DFT results

When the hcp Ru(0001) / 4 atomic planes of rock-salt TiC(001) / hcp Ru(0001) junction (listed from the bottom up, matched at 15:10:15 surface cells, strained by up to 1.8%, each crystal's close-packed rows turned from the last one's by 4° then 4°) is calculated with r²SCAN (remark: an idealized interface), the net Bader charge per unit area of the lower Ru is 0.3 e/nm², the TiC net Bader charge per unit interface area is -0.7 e/nm² and the Bader charge per area on the upper Ru (positive = electron loss) is 0.3 e/nm².
When the hcp Ru(0001) / Zr-terminated CrB-type ZrSi(010) junction (listed from the bottom up, matched at 15:7 surface cells, strained by up to 2.1%, each crystal's close-packed rows turned from the last one's by 5°) is calculated with r²SCAN (remark: an idealized interface), the net Bader charge per unit area of the lower Ru is -3.5 e/nm² and the net Bader charge per unit area on the top ZrSi is 3.5 e/nm².